crystal; symmetry; case; functional; result
ZrCo2Zn; Fm-3m, cubic; Al_Co, 1 out of 16; optPBE-vdW; density of states within about 0.4 eV of the Fermi energy 0.643 states/eV per atom
AgInSe2; Pna21; (100) surface, 3.7 Å film; DFT-PBEsol; surface energy 0.30 J/m²